[r²SCAN+rVV10] BaAcAsTe (R3m, rhombohedral): ab-plane effective electron mass = 0.35 m_0, electron effective mass m_e* along the c direction = 0.36 m_0
[r²SCAN+U] Li2FeF6 (P4_2/mnm, tetragonal): electron effective mass m_e* along the c direction = 22 m_0
[r²SCAN+rVV10] C10H9Mo2N3O8 (P-1, triclinic): electron effective mass at 2° from the a axis = 1.9 m_0, m_e* at 11° from b = 47 m_0
[r²SCAN+rVV10] BaSr2Po3 (P-3m1, trigonal): ab-plane effective electron mass = 0.36 m_0, electron effective mass m_e* along the c direction = 0.37 m_0
[DFT (r2SCAN)] low-cristobalite AlPO4 (C2221): electron effective mass m_e* along the c direction = 0.55 m_0, a-axis electron effective mass = 0.56 m_0, m_e* along b = 0.56 m_0
[DFT (r2SCAN)] Li4BeF6 (Cc): effective mass of electrons in the [10−1] direction = 0.77 m_0, m_e* along b = 0.79 m_0, effective mass of electrons in the [101] direction = 0.80 m_0
[r²SCAN+rVV10] Zr(IO3)4 (P4/n, tetragonal): ab-plane effective electron mass = 0.89 m_0, electron effective mass m_e* along the c direction = 3.0 m_0
[r²SCAN+rVV10] Hg2BrCl (I4mm, tetragonal): ab-plane effective electron mass = 0.94 m_0, electron effective mass m_e* along the c direction = 0.22 m_0
[DFT (r2SCAN)] BaMg(SO4)2 (R-3): ab-plane effective electron mass = 0.50 m_0, electron effective mass m_e* along the c direction = 0.53 m_0
[DFT (r2SCAN)] CaYbH2Cl2 (P4mm, tetragonal): ab-plane effective electron mass = 0.52 m_0, electron effective mass m_e* along the c direction = 1.1 m_0
[r²SCAN+rVV10] C8H9NO3 (P-1, triclinic): electron mass 23° off the [110] direction = 3.1 m_0, electron effective mass at 16° from the a axis = 5.3 m_0, m_e* at 17° from the ab-plane normal = 10 m_0
[DFT (r2SCAN)] Sr11Ge4N6 (P4/nbm, tetragonal): ab-plane effective electron mass = 2.1 m_0, electron effective mass m_e* along the c direction = 3.6 m_0
[DFT (r2SCAN)] MgZnTi2O6 (C2/c, monoclinic): electron m* at 6° relative to the c axis = 1.3 m_0, CB effective mass m_e* at 6° from the a* direction = 10 m_0, m_e* along b = 44 m_0
[r²SCAN+U] KVMoF6 (P312, trigonal): ab-plane effective electron mass = 0.74 m_0, electron effective mass m_e* along the c direction = 0.78 m_0
[r²SCAN+U] LuWO4 (I41/a): ab-plane effective electron mass = 5.7 m_0, electron effective mass m_e* along the c direction = 7.4 m_0
[r²SCAN+rVV10] K3Na2TlCl6 (C2/m, monoclinic): m_e* along b = 0.69 m_0, electron mass 18° off the [101] direction = 1.2 m_0, electron mass 23° off the [10−1] direction = 2.4 m_0